Q: What does SevenNet-l3i5 (machine-learned potential) give for ordered AlP0.5As0.5 (P-4m2, tetragonal)?
A: The volume is 22.0 Å³/atom.

Task: estimate the GGA-PBEsol result for NiCuRu2 (Pmmm, orthorhombic) (+1.5% (001) biaxial strain).
Answer: lattice constant a 2.603 Å, lattice constant b 3.790 Å, lattice constant c 5.013 Å, density 10.89 g/cm³, mean distance to the nearest neighbour 2.498 Å and shortest distance from Cu to its first shell of neighbours 2.506 Å